Computed values

Compound & Symmetry & Case & Theory & Remark & Result \\
\hline
Na₂ZnSnS₄ & I4̄2m, #121 & - & PET-OMat-S (machine-learned potential) & - & elastic stiffness c44 5.11 GPa; maximum zone-centre vibrational frequency of the computational cell 326.5 cm-1; νH 0.391 \\
Sc₄S & R3̄m, #166 & - & HSE06 hybrid DFT & - & calculated band-gap energy 0.00 eV \\
LiScPd₂ & P4/mmm, #123 & - & SCAN & doubtful: it includes the strain energy of another functional's geometry & alloy formation enthalpy from the Pm3̄m parent compounds ScPd and LiPd -73.27 meV atom⁻¹ \\
Si₃C & R3m, #160 & pressurized to 7.5 GPa & GFN1-xTB (tight binding) & - & average volume per atom 15.3 Å3/atom \\
ordered W₀.₅Mo₀.₅Pt₂ & P4/mmm, #123 & uniaxially strained by +2.4% along [001], zero transverse strain & PBEsol+SOC & - & N(E) within ~0.2 eV of EF 0.681 states/eV per atom \\
K3TaSe3S & Cm & - & rev-vdW-DF2 & - & average volume per atom 32.3 Å3/atom \\
Y₃Ru₂Ni & P4/mmm, #123 & - & DFT (PBEsol) & without LO-TO splitting & maximum zone-center phonon frequency (no LO-TO splitting) 224 cm-1 \\
Ti₃Sn & Pm3̄n, #223 & - & rev-vdW-DF2 & - & enthalpy of formation -0.31 eV per atom \\
phi-AgIn₂ & I4/mcm, #140 & - & optB88-vdW & - & enthalpy of formation -0.02 eV per atom \\
LaPt2Sn & R-3m & - & r2SCAN meta-GGA & - & enthalpy of formation -0.99 eV per atom \\
KCsLi₂S₂ & P4mm, #99 & - & PET-MAD-S 1.6 (machine-learned potential) & without LO-TO splitting & maximum zone-center phonon frequency (no LO-TO splitting) 393 cm-1 \\
ordered Sc₀.₇₅In₀.₂₅N & I4/mmm, #139 & +2% uniaxial deformation along [001] & DFT (PBEsol) & - & average volume per atom 11.6 Å3/atom \\
Rb2CaMgAs2 & P-4m2 & - & PET-OMat-S (machine-learned potential) & - & average volume per atom 32.5 Å3/atom \\
HgBe₄S₅ & I4̄m2, #119 & -3% uniaxial deformation along [110] & r2SCAN+D4 & - & mean electronic dielectric constant ε∞ 5.705; polarization-averaged long-wavelength refractive index 2.388 \\
CaMg3Si2 & Pn-3m & - & mBJ & - & calculated band-gap energy 0.56 eV \\
NaLi₅O₆ & Cm, #8 & - & r2SCAN+D3(BJ) & - & CBM effective mass 1.25 m0 \\
AgCuIn₂S₂Te₂ & C2, #5 & - & r2SCAN0 & - & calculated band-gap energy 1.91 eV \\
LuTaO4 & Cmcm & - & HSE06+BSE & doubtful & binding energy of the first direct exciton 0.737 eV; spectral position of the lowest-energy bright exciton 5.333 eV; n_BSE(589 nm) 1.964 \\
Ga₂Al₂In₃P₇ & Imm2, #44 & - & DFT-LDA & doubtful: it includes the strain energy of another functional's geometry & enthalpy of formation -0.38 eV per atom \\
SrHg₂As₂ & R3̄m, #166 & - & DFT (PBEsol) & - & enthalpy of formation -0.33 eV per atom \\
BaCdBO₃F & P6̄, #174 & - & MS1 & - & average volume per atom 15.3 Å3/atom \\
Mg₂HgSn & Fm3̄m, #225 & - & DFT-LDA & without LO-TO splitting & maximum zone-center phonon frequency (no LO-TO splitting) 173 cm-1 \\
ordered Cd₀.₂Zn₀.₈O & C2/m, #12 & - & DFT (PBEsol) & doubtful & mean electronic dielectric constant ε∞ 5.859; polarization-averaged long-wavelength refractive index 2.421 \\
CsKLiP & R3m, #160 & - & r2SCAN+rVV10 & doubtful: it relaxed to a cell whose proportions differ from the given one's by over 8% & enthalpy of formation -0.41 eV per atom \\
Au3Hg2 & I4/mmm & - & DFT (PBEsol) & - & lowest optical phonon frequency at Γ (imaginary shown as negative) 28.40 cm-1 \\
PdTl₂F₆ & Fm3̄m, #225 & uniaxially strained by -2.25% along [110], zero transverse strain & r2SCAN meta-GGA & - & ⟨dNN⟩ 2.150 angstrom; minimum distance from F to its nearest neighbors 1.918 angstrom; first-shell F bond distance (max.) 1.918 angstrom \\
InGa₅P₆ & P3m1, #156 & - & B3LYP & - & calculated lowest direct bandgap 2.169 eV \\
ScLiO2 & R-3m & - & OFR2 & - & CBM effective mass 0.57 m0 \\
Cu2SiSe2Te & Imm2 & - & r2SCAN-L & doubtful: it includes the strain energy of another functional's geometry & enthalpy of formation -0.24 eV per atom \\
Y₂Co₂In & Immm, #71 & lattice parameters set to Y₂Ir₂In values & PBEsol+DMFT & - & largest local d moment surviving at long times in the paramagnet 0.417 μ_B; max. instantaneous d moment 1.509 μ_B; quasiparticle mass enhancement 1.534 \\
Hf₂TiN₂ & R3̄m, #166 & shear strain of +3.38% between the [0001] and [11̄00] directions & HSE06 hybrid DFT & - & ΔE vs. the undeformed cell 6.344 meV atom⁻¹; shearing stress 4.517 GPa \\
ScPt₅Al₂ & I4/mmm, #139 & - & HSE06 hybrid DFT & - & lowest optical phonon frequency at Γ (imaginary shown as negative) 77.16 cm-1 \\